Computed values

r2SCAN gives IrHfSc (space group Pnma) a dip position in the reflection spectrum of 480 nm and a reflectivity at the dip wavelength of 41 %.

r2SCAN gives ordered Ba0.5Sr0.5Al2O4 (space group P-31m) a G of 53.1 GPa, a Young's modulus of 136 GPa, a Poisson ratio (ν) of 0.28, a calculated density of 4.03 g/cm3, an incompressibility K of 103 GPa and an elastic anisotropy (universal index) of 0.14.

r2SCAN gives CuCoLa2C (space group P4/mmm) a number of 3d electrons per copper atom in filled states of 9.7, a band center ε_3d − EF of occupied Cu states of -2.92 eV, a number of 2p electrons per carbon atom in filled states of 3.3 and a band center ε_2p − EF of occupied C states of -3.08 eV.

r2SCAN+rVV10 predicts that C22H24N2O6 (space group P-1) has an energy above the convex hull of 147 meV/atom, a cohesive energy (E_coh) of 4.97 eV per atom and a calculated density of 1.56 g/cm3.

r2SCAN predicts that ordered Sc7Hf0.5Zr0.5 (space group Amm2) has a number of 3d electrons per scandium atom in filled states of 1.8, a band center ε_3d − EF of occupied Sc states of -0.93 eV, a number of 5d electrons per hafnium atom in filled states of 3.2, a band center ε_5d − EF of occupied Hf states of -1.01 eV, a number of 4d electrons per zirconium atom in filled states of 3.3 and a band center ε_4d − EF of occupied Zr states of -1.01 eV.

r2SCAN gives Ga3Au4PdSr2 (space group P-4m2) a number of 4p electrons per gallium atom in filled states of 2.5 and a band center ε_4p − EF of occupied Ga states of -3.02 eV.

r2SCAN predicts that Co3Cr (space group Pmmn) has a mean atomic volume of 11.1 Å3/atom.

r2SCAN+U predicts that CuAgF3 (space group C2/m) has a mean atomic volume of 12.8 Å3/atom.

r2SCAN gives PtPd3 (space group I4/mmm) an electronic density of states at the Fermi level N(EF) of 1.17 per eV per atom.

r2SCAN gives Hf4ZrZn (space group P4/mmm) an intraband plasma frequency of 4.00 eV, an RMS Fermi velocity of 3.39 ×10⁵ m/s, a ρλ of 11.3 ×10⁻¹⁶ Ω m², a smallest intraband plasma frequency of 2.94 eV, a ħω_p (max) of 4.43 eV and a resistivity scaling figure of merit ρλ for the best axis of 9.19 ×10⁻¹⁶ Ω m².

r2SCAN predicts that Zn3Pt2Ca (space group P6/mmm) has a minimum platinum–zinc bond distance d_min of 2.55 Å and a minimum calcium–platinum bond distance d_min of 3.01 Å.

r2SCAN+U gives KWO8P2 (space group P2_1/c) a me* of 13.00 mₑ.

r2SCAN+rVV10 shifted to the HSE06 gap gives Ba2CaS2I2 (space group I4/mmm) an absorption threshold for vertical transitions at α = 1 μm⁻¹ of 3.90 eV, a computed onset energy in excess of the band gap Eg of 0.08 eV, an absorption threshold for vertical transitions at α = 10 μm⁻¹ of 4.70 eV, a direct-transition absorption coefficient α(589 nm) of 0.00 per μm and an ideal solar conversion efficiency of a 0.5 micron thick PV cell without phonon-assisted absorption of 0.1 %.

r2SCAN predicts that RuZnLaBaO6 (space group P1) has a stiffness coefficient c44 of 51.6 GPa, a stiffness coefficient c55 of 56.4 GPa, a stiffness coefficient c66 of 68.2 GPa, a stiffness coefficient c14 of -19.4 GPa, a stiffness coefficient c15 of 3.5 GPa and a stiffness coefficient c16 of -9.2 GPa.

r2SCAN+SOC predicts that AuSBr (space group P21/c) has a valence-band spin splitting of 0.00 meV, a linear spin-splitting coefficient for holes of 0.00 eV Å, a magnitude of the conduction-band spin splitting of 0.00 meV and a SOC-induced spin-splitting parameter α (conduction band) of 0.00 eV Å.

r2SCAN+rVV10 gives C16H20N2O2 (space group P1) a mean atomic volume of 8.3 Å3/atom.

r2SCAN predicts that ZnBaGe (space group P6_3/mmc) has an intraband plasma frequency of 1.54 eV, an RMS Fermi velocity of 3.56 ×10⁵ m/s, a ρλ of 84.0 ×10⁻¹⁶ Ω m², a smallest intraband plasma frequency of 0.92 eV, a ħω_p (max) of 1.77 eV and a resistivity scaling figure of merit ρλ for the best axis of 68.8 ×10⁻¹⁶ Ω m².

r2SCAN+rVV10 gives Pb2Li2O3 (space group P2_1/c) a m*_DOS,h of 4.0 mₑ, a Nv at 300 K of 2e+20 cm⁻³ and a valence-band separation Ev1 − Ev2 of 0.13 eV.

r2SCAN gives Y3Ga2Al7 (space group Cmmm) a shortest Al–Al distance of 2.45 Å, a minimum gallium–aluminum bond distance d_min of 2.46 Å, a minimum yttrium–aluminum bond distance d_min of 2.95 Å and a minimum yttrium–gallium bond distance d_min of 3.18 Å.

r2SCAN predicts that Cu2Cr3SnS8 (space group R-3m) has a size of the Cr NMR quadrupolar coupling CQ of 1.92 MHz, a Cr NQR frequency ν_NQR (highest line) of 0.963 MHz, a Vzz(Sn) of -0.76 ×10²¹ V/m² and a Sn quadrupolar asymmetry parameter ηQ of 0.00.

HSE06 predicts that C11H8O3 (space group P-1) has a computed direct band gap of 3.80 eV and a computed fundamental gap including spin–orbit effects of 3.75 eV.

r2SCAN predicts that Ga7Ni4La3 (space group C2/m) has a computed electronic band gap of 0.00 eV.

r2SCAN+SOC predicts that CoSbS3 (space group Pnma) has a bandgap (r2SCAN, SOC included) of 0.46 eV.

r2SCAN gives Pd7SbTe2 (space group I4/mmm) a heat of formation of -0.30 eV per atom.

r2SCAN predicts that IrPdSn4 (space group P4/mmm) has a minimum iridium–tin bond distance d_min of 2.76 Å and a minimum palladium–tin bond distance d_min of 2.79 Å.

r2SCAN gives Sc4GaPSe2 (space group P2/m) a number of 3d electrons per scandium atom in filled states of 1.8, a band center ε_3d − EF of occupied Sc states of -2.60 eV, a number of 4s electrons per gallium atom in filled states of 1.3, a band center ε_4s − EF of occupied Ga states of -6.18 eV, a number of 4p electrons per gallium atom in filled states of 2.6 and a band center ε_4p − EF of occupied Ga states of -1.39 eV.

r2SCAN gives Cu3GeO4 (space group Cm) a μ0M of 0.13 T and a P(EF) of -100 %.

r2SCAN predicts that CuTa (space group Pmmn) has a dip position in the reflection spectrum of 520 nm and a reflectivity at the dip wavelength of 52 %.

r2SCAN+rVV10 gives C4H9N4Sb (space group P-1) a band-gap shift per unit pressure of -186 meV/GPa, a computed band gap volume deformation potential of 1.80 eV, a computed derivative of the smallest direct gap with respect to ln V of 1.61 eV and an incompressibility K of 9.7 GPa.

r2SCAN gives ordered CsAlGe0.5Si0.5 (space group P4mm) a real permittivity ε′ at 633 nm of 14 and an imaginary part of the relative permittivity at 633 nm of 6.6.

r2SCAN predicts that Ru5Sc2B4 (space group Pbam) has an optical absorption per unit volume of a small spherical particle in water between 400 and 700 nm of 7.4 μm²/μm³ and an optical absorption per unit volume of a small spherical particle in water between 700 and 1350 nm of 2.7 μm²/μm³.

r2SCAN shifted to the HSE06 gap gives trigonal Mg3As2 a computed onset energy in excess of the band gap Eg of 0.58 eV, an absorption threshold for vertical transitions at α = 10 μm⁻¹ of 2.81 eV, a direct-transition absorption coefficient α(589 nm) of 0.99 per μm and an ideal solar conversion efficiency of a 0.5 micron thick PV cell without phonon-assisted absorption of 17.1 %.